First-principles data

We ran DFT (r2SCAN) on K3Li2RhF9 (P-3m1) and found that its K 3p electron count per atom (filled states) is 6.0, its centroid of the occupied K 3p PDOS (E$_{VBM}$ = 0) is -10.60 eV, its Rh 4d electron count per atom (filled states) is 6.7, its centroid of the occupied Rh 4d PDOS (E$_{VBM}$ = 0) is -3.37 eV, its F 2p electron count per atom (filled states) is 5.7 and its centroid of the occupied F 2p PDOS (E$_{VBM}$ = 0) is -2.70 eV.
When NaZnIn(SO$_{4}$)$_{3}$ (R3c, rhombohedral) is calculated with DFT (r2SCAN), the ⟨V$_{Bader}$⟩(Na) is 9.4 Å3, the ⟨V$_{Bader}$⟩(Zn) is 8.8 Å3, the ⟨V$_{Bader}$⟩(In) is 11.2 Å3, the ⟨V$_{Bader}$⟩(S) is 3.5 Å3 and the ⟨V$_{Bader}$⟩(O) is 16.3 Å3.
When Nd3Si2S8I (C2/c) is calculated with DFT (r2SCAN), the Si–S nearest-neighbor distance is 2.11 Å, the Nd–S nearest-neighbor distance is 2.90 Å and the Nd–I nearest-neighbor distance is 3.26 Å.
When SrPt5Si2 (Immm) is calculated with DFT (r2SCAN), the bulk modulus B is 162 GPa.